{"compound": "TiTaAl4", "space_group": "Cmcm", "system": "(010) face, t_film = 12.2 Å", "method": "r2SCAN", "E_surf [J/m²]": 1.87}